DFT results

GFN1-xTB (tight binding) gives S incorporated on the Se sublattice (site 4 of 4) in W3ReSe8 (space group No. 44) (on 1 of 16 sublattice sites) a N(E) within ~0.4 eV of E_F of 0.201 states/eV per atom.
vdW-DF gives Pd incorporated on the Bi sublattice in Y2BiO2 (space group No. 139) (on 1 of 5 sublattice sites) a N(E) within ~0.4 eV of E_F of 0.132 states/eV per atom.
HSE06 predicts that Er incorporated on the Y sublattice in Y2NiAs2 (space group No. 194) (on 1 of 12 sublattice sites) has a N(E) within ~0.4 eV of E_F of 0.195 states/eV per atom, a degree of spin polarisation around E_F of 1.03 %, a total spin moment per cell of 3.016 Bohr magnetons and a maximum site-projected spin moment of 3.014 Bohr magnetons.
LDA gives Sn incorporated on the Ge sublattice (7-fold site) in ZrNi2Ge3 (space group No. 139) (on 1 of 12 sublattice sites) a N(E) within ~0.4 eV of E_F of 0.412 states/eV per atom.
r²SCAN predicts that neutral B at an interstitial site in VCoPt14 (space group No. 123) (cell size N_atoms = 32) has a N(E) within ~0.4 eV of E_F of 0.976 states/eV per atom, a degree of spin polarisation around E_F of 4.44 %, a total spin moment per cell of 8.56 Bohr magnetons and a maximum site-projected spin moment of 2.334 Bohr magnetons.
mBEEF gives Na2NiH4 (space group I4/mmm) a N(E) within ~0.4 eV of E_F of 0.150 states/eV per atom.
r2SCAN+SOC predicts that In8N5P3 (space group No. 6) has a N(E) within ~0.4 eV of E_F of 0.064 states/eV per atom.
PBEsol predicts that Mn substituting for Zr (6-fold site) in Zr3AlC2 MAX phase (space group P63/mmc) (1 in 18) has a N(E) within ~0.4 eV of E_F of 0.346 states/eV per atom.